Simulation summary

## AgPd2Se3 in P-3m1
hybrid DFT (HSE06) results
computed energy gap: 0.18 eV